First-principles data

(20$\bar{2}$1)[1$\bar{2}$10] STGB in hcp Ru | r2SCAN + Landauer transport (remark: this method missed its lab check; may not be converged) | specific resistance: 0.468 fΩ m² | mean electron reflection probability: 41.3 % | Landauer conductance per area: 0.8819 ×10¹⁵ S/m²
Σ37 (743)[-111] symmetric tilt grain boundary in bcc W | LAK + Landauer transport (remark: the same calculation in r2SCAN missed its lab check; may depend on the cell's size) | specific resistance: 1.36 fΩ m² | mean electron reflection probability: 49.7 % | Landauer conductance per area: 0.3668 ×10¹⁵ S/m²
bcc-Mo(110)/S/bcc-Mo(110) with an interfacial S areal density of 12.5 nm⁻², stacking from bottom to top, close-packed rows parallel | LAK + Landauer transport (remark: the same calculation in r2SCAN missed its lab check on sharp joins of pure metals; an idealized interface) | specific resistance: 2.41 fΩ m² | mean electron reflection probability: 72.9 % | Landauer conductance per area: 0.3027 ×10¹⁵ S/m²
Σ17 (410)[001] symmetric tilt grain boundary in rock-salt TaC | LAK + Landauer transport (remark: the same calculation in r2SCAN missed its lab check on pure metals' clean boundaries) | specific resistance: 4.04 fΩ m² | mean electron reflection probability: 80.1 % | Landauer conductance per area: 0.1982 ×10¹⁵ S/m²
fcc iridium (111) junction containing 12.1 boron atoms per square nanometre at the interface, bottom-up stacking order, aligned close-packed rows, the two electrodes twinned with respect to each other | LAK + Landauer transport (remark: the same calculation in r2SCAN missed its lab check on sharp joins of pure metals; an idealized interface) | specific resistance: 1.07 fΩ m² | mean electron reflection probability: 66.5 % | Landauer conductance per area: 0.6215 ×10¹⁵ S/m²
the (212) twin boundary in C11b WSi2 | r2SCAN + Landauer transport (remark: this method missed its lab check on pure metals' clean boundaries; sensitive to the cell, as the crystal has few channels; may not be converged) | specific resistance: 15.3 fΩ m² | mean electron reflection probability: 68.7 % | Landauer conductance per area: 0.04498 ×10¹⁵ S/m²
Σ25 (710)[001] symmetric tilt grain boundary in fcc Cu | LAK + Landauer transport (remark: the same calculation in r2SCAN missed its lab check; a lower structure may exist) | specific resistance: 0.0864 fΩ m² | mean electron reflection probability: 8.82 % | Landauer conductance per area: 1.020 ×10¹⁵ S/m²
(22$\bar{4}$3)[1$\bar{1}$00] STGB in hcp Re | PBEsol+SOC + Landauer transport (remark: the same calculation in r2SCAN missed its lab check) | specific resistance: 1.17 fΩ m² | mean electron reflection probability: 53.1 % | Landauer conductance per area: 0.4542 ×10¹⁵ S/m²
Σ9 (111)/(-1-15)[1-10] asymmetric tilt grain boundary in fluorite CoSi2 | r2SCAN + Landauer transport (remark: this method missed its lab check on pure metals' clean boundaries) | specific resistance: 1.72 fΩ m² | mean electron reflection probability (incident from the (111) grain): 59.0 % | mean electron reflection probability (incident from the (-1-15) grain): 57.5 % | Landauer conductance per area: 0.3380 ×10¹⁵ S/m²
Σ7 (41-50) twin boundary in WC-type MoP | r2SCAN + Landauer transport (remark: this method missed its lab check on pure metals' clean boundaries; may not be converged) | specific resistance: 3.31 fΩ m² | mean electron reflection probability: 66.5 % | Landauer conductance per area: 0.2008 ×10¹⁵ S/m²
Al-site Ru at a CsCl-type RuAl asymmetrical GB (Σ75, (3 $\bar{4}$ 0)/(2 $\bar{1}$1 10), 52.2°), lowest-energy of the configurations sampled, 3.0 antisite atoms nm⁻² | PBEsol + Landauer transport (remark: the same calculation in r2SCAN missed its lab check on pure metals' clean boundaries; without spin, though a magnetic state lies lower) | specific resistance: 1.49 fΩ m² | mean electron reflection probability (incident from the (3 -4 0) grain): 67.0 % | mean electron reflection probability (incident from the (2 -11 10) grain): 67.1 % | Landauer conductance per area: 0.4499 ×10¹⁵ S/m²
bcc Mo(110) / D022 Al3Ta(112) junction, bottom-up, matched 12:3 in-plane cells, ≤ 1% lattice strain, aligned close-packed directions | PBEsol+SOC + Landauer transport (remark: the same calculation in r2SCAN missed its lab check on sharp joins of pure metals; an idealized interface; sensitive to the cell, as the crystal has few channels) | specific resistance: 9.22 fΩ m² | mean electron reflection probability (incident from the lower Mo): 94.2 % | mean electron reflection probability (incident from the upper Al3Ta): 35.2 % | Landauer conductance per area: 0.07011 ×10¹⁵ S/m²
Σ17 (530)[001] symmetric tilt grain boundary in CsCl-type NiAl | r2SCAN + Landauer transport (remark: this method missed its lab check on pure metals' clean boundaries) | specific resistance: 0.793 fΩ m² | mean electron reflection probability: 44.8 % | Landauer conductance per area: 0.5647 ×10¹⁵ S/m²
Si substituting for Mo at the asymmetric 60° grain boundary (-9 3 4)/(-5 -1 20) in C11b MoSi2, lowest-energy of the configurations sampled, 6.63 antisite atoms nm⁻² | PBEsol + Landauer transport (remark: the same calculation in r2SCAN missed its lab check on pure metals' clean boundaries; a lower structure may exist; sensitive to the cell, as the crystal has few channels) | specific resistance: 24.6 fΩ m² | mean electron reflection probability (incident from the (-9 3 4) grain): 75.5 % | mean electron reflection probability (incident from the (-5 -1 20) grain): 79.9 % | Landauer conductance per area: 0.03155 ×10¹⁵ S/m²
Σ33 (441)[1-10] symmetric tilt grain boundary in rock-salt TiN | r2SCAN + Landauer transport (remark: this method missed its lab check on pure metals' clean boundaries; may not be converged) | specific resistance: 0.719 fΩ m² | mean electron reflection probability: 47.9 % | Landauer conductance per area: 0.6657 ×10¹⁵ S/m²
Σ59 (7-13)[11-2] symmetric tilt grain boundary in CsCl-type IrAl | LAK + Landauer transport (remark: the same calculation in r2SCAN missed its lab check on pure metals' clean boundaries; may not be converged) | specific resistance: 9.29 fΩ m² | mean electron reflection probability: 72.4 % | Landauer conductance per area: 0.07794 ×10¹⁵ S/m²
the (114)[1-10] symmetric tilt grain boundary in θ-CuAl2 | LAK + Landauer transport (remark: the same calculation in r2SCAN missed its lab check on pure metals' clean boundaries; may include another fault beside the boundary) | specific resistance: 1.09 fΩ m² | mean electron reflection probability: 53.3 % | Landauer conductance per area: 0.4878 ×10¹⁵ S/m²
Al-terminated θ-CuAl2(110) / 7 atomic planes of N-terminated rock-salt TiN(111) / Al-terminated θ-CuAl2(110) junction, bottom layer first, near-coincidence cell with 7, 19 and 7 surface unit cells, strain no more than 1.8%, twist angles between neighbouring crystals' close-packed directions θ$_1$ = 10°, θ$_2$ = 10° | r2SCAN + Landauer transport (remark: this method missed its lab check on sharp joins of pure metals; an idealized interface; may not be converged; a layer is distorted or partly rebuilt; a lower structure may exist) | specific resistance: 6.30 fΩ m² | mean electron reflection probability: 85.1 % | Landauer conductance per area: 0.1350 ×10¹⁵ S/m²
hcp Ru(0001) / Mo-terminated A15 Mo3Al(001) junction, lower crystal first, 15:4 ratio of surface cells, max. strain 1.7%, 14° between close-packed directions of adjacent crystals | r2SCAN + Landauer transport (remark: this method missed its lab check on sharp joins of pure metals; an idealized interface; a lower structure may exist) | specific resistance: 1.74 fΩ m² | mean electron reflection probability (incident from the lower Ru): 79.8 % | mean electron reflection probability (incident from the upper Mo3Al): 38.0 % | Landauer conductance per area: 0.3378 ×10¹⁵ S/m²
Σ9 (110) twist grain boundary in bcc Ta | PBEsol + Landauer transport (remark: the same calculation in r2SCAN missed its lab check; may include another fault beside the boundary) | specific resistance: 0.981 fΩ m² | mean electron reflection probability: 63.3 % | Landauer conductance per area: 0.6455 ×10¹⁵ S/m²
hcp Ru(0001) / Hf-terminated CuAl2-type Hf2Si(110) junction, lower crystal first, 4:1 ratio of surface cells, max. strain 2.3%, 27° between close-packed directions of adjacent crystals | PBEsol + Landauer transport (remark: the same calculation in r2SCAN missed its lab check on sharp joins of pure metals; an idealized interface) | specific resistance: 4.93 fΩ m² | mean electron reflection probability (incident from the lower Ru): 91.4 % | mean electron reflection probability (incident from the upper Hf2Si): 51.7 % | Landauer conductance per area: 0.1453 ×10¹⁵ S/m²
[111] asymmetric tilt GB, 25.9°, ($\bar{9}$ 16 $\bar{7}$)/($\bar{1}$ 1 0), in fcc Rh | LAK + Landauer transport (remark: the same calculation in r2SCAN missed its lab check) | specific resistance: 0.412 fΩ m² | mean electron reflection probability (incident from the (-9 16 -7) grain): 48.7 % | mean electron reflection probability (incident from the (-1 1 0) grain): 49.5 % | Landauer conductance per area: 1.190 ×10¹⁵ S/m²
Ir (fcc)/CuAl (C2/m) interface in the (111)/(010) orientation, lower crystal first, 21:2 ratio of surface cells, max. strain 1.6%, 3° between close-packed directions of adjacent crystals | r2SCAN + Landauer transport (remark: this method missed its lab check on sharp joins of pure metals; an idealized interface) | specific resistance: 1.38 fΩ m² | mean electron reflection probability (incident from the lower Ir): 78.4 % | mean electron reflection probability (incident from the upper CuAl): 35.1 % | Landauer conductance per area: 0.4099 ×10¹⁵ S/m²
Σ5 (001) twist grain boundary in CsCl-type RhAl | LAK + Landauer transport (remark: the same calculation in r2SCAN missed its lab check on pure metals' clean boundaries) | specific resistance: 3.84 fΩ m² | mean electron reflection probability: 63.5 % | Landauer conductance per area: 0.1653 ×10¹⁵ S/m²
fcc Ir(111) / Al-terminated θ-CuAl2(110) junction, bottom-up, matched 3:1 in-plane cells, ≤ 2% lattice strain, aligned close-packed directions | r2SCAN + Landauer transport (remark: this method missed its lab check on sharp joins of pure metals; an idealized interface) | specific resistance: 1.65 fΩ m² | mean electron reflection probability (incident from the lower Ir): 78.3 % | mean electron reflection probability (incident from the upper CuAl2): 55.1 % | Landauer conductance per area: 0.4032 ×10¹⁵ S/m²
fcc Cu(111)/hcp Ru(0001) interface with 2.7 O atoms/nm², lower crystal first, 13:12 ratio of surface cells, max. strain 1.4%, 16° between close-packed directions of adjacent crystals | PBEsol + Landauer transport (remark: the same calculation in r2SCAN missed its lab check on sharp joins of pure metals; an idealized interface; a lower structure may exist) | specific resistance: 0.957 fΩ m² | mean electron reflection probability (incident from the lower Cu): 46.9 % | mean electron reflection probability (incident from the upper Ru): 65.7 % | Landauer conductance per area: 0.5887 ×10¹⁵ S/m²
fcc Cu(111) / D022 Al3Ta(112) junction, lower crystal first, 15:3 ratio of surface cells, max. strain 2.4%, 11° between close-packed directions of adjacent crystals | PBEsol+SOC + Landauer transport (remark: the same calculation in r2SCAN missed its lab check on sharp joins of pure metals; an idealized interface; sensitive to the cell, as the crystal has few channels) | specific resistance: 7.74 fΩ m² | mean electron reflection probability (incident from the lower Cu): 92.8 % | mean electron reflection probability (incident from the upper Al3Ta): 32.2 % | Landauer conductance per area: 0.08076 ×10¹⁵ S/m²
Ir2Si-terminated MnP-type IrSi(101) / 7.3 F atoms per nm² / Ir2Si-terminated MnP-type IrSi(101) junction, bottom-up stacking order, aligned close-packed rows, the two electrodes twinned with respect to each other | PBEsol + Landauer transport (remark: the same calculation in r2SCAN missed its lab check on sharp joins of pure metals; an idealized interface; may not be converged; a lower structure may exist) | specific resistance: 8.79 fΩ m² | mean electron reflection probability: 69.4 % | Landauer conductance per area: 0.07888 ×10¹⁵ S/m²
Si-terminated fluorite NiSi2(111) / about 10 Å of melt-quenched TaN / Si-terminated fluorite NiSi2(111) junction, lowest-energy pick from 3 small samples, bottom up, close-packed rows parallel, leads twinned with respect to each other | r2SCAN + Landauer transport (remark: this method missed its lab check on sharp joins of pure metals; a learned potential made the glass) | specific resistance: 9.45 fΩ m² | mean electron reflection probability: 84.3 % | Landauer conductance per area: 0.08915 ×10¹⁵ S/m²
rock-salt TiN(001) / L12 Al3Sc(111) junction, bottom-up, matched 10:3 in-plane cells, ≤ 1.8% lattice strain, aligned close-packed directions | r2SCAN + Landauer transport (remark: this method missed its lab check on sharp joins of pure metals; an idealized interface) | specific resistance: 2.80 fΩ m² | mean electron reflection probability (incident from the lower TiN): 78.7 % | mean electron reflection probability (incident from the upper Al3Sc): 55.5 % | Landauer conductance per area: 0.2399 ×10¹⁵ S/m²
fcc Ir(111) / 7 atomic planes of Ta-terminated WC-type TaN(0001) / fcc Ir(111) junction, bottom-up layer order, 16:13:16 surface meshes in the common cell, largest strain 1.8%, in-plane misorientation of close-packed rows 14° between layers 1 and 2 and 14° between layers 2 and 3, twinned electrodes | LAK + Landauer transport (remark: the same calculation in r2SCAN missed its lab check on sharp joins of pure metals; an idealized interface; tunneling, so only an order of magnitude) | specific resistance: 54.8 fΩ m² | mean electron reflection probability: 99.0 % | Landauer conductance per area: 0.01809 ×10¹⁵ S/m²
Σ21 (111) twist grain boundary in fcc Au | LAK + Landauer transport (remark: the same calculation in r2SCAN missed its lab check) | specific resistance: 0.115 fΩ m² | mean electron reflection probability: 8.93 % | Landauer conductance per area: 0.7738 ×10¹⁵ S/m²